Simulation summary

At the r2SCAN+rVV10 level, the (001) surface of Fe2IrRh6 in C2/m (6.4 Å film) shows a workfunction of 5.02 eV. At the r2SCAN+D3(BJ) level, the (10-10) surface of SrCu3Si2 in P63/mmc (10.4 Å film) shows a workfunction of 4.07 eV. At the hybrid DFT (HSE06) level, the monoclinic Pt4AuSn (001) surface in P2_1/m (13.8 Å film) shows a workfunction of 5.10 eV. At the HSE12s level, the rhombohedral CaCoNi2Ga4 (11-20) surface in R-3m (4.0 Å film) shows a workfunction of 4.08 eV. According to DFT (PBEsol), the rhombohedral RuRh2Pd (11-20) surface in R-3m (6.7 Å film) has a workfunction of 4.61 eV. According to DFT (r2SCAN), the hexagonal Ca6NiAs2 (10-10) surface in P-62m (6.8 Å film) has a workfunction of 2.64 eV. At the BLYP level, the honeycomb layered Na3SbCo2O6 (010) surface (13.6 Å film) shows a workfunction of 3.05 eV. At the DFT (PBEsol) level, a slab cut parallel to the (110) plane of TaPt5 (about 14 Å thick ({311} on the underlying cubic axes), with Rh for the outermost Pt) shows a workfunction of 5.01 eV.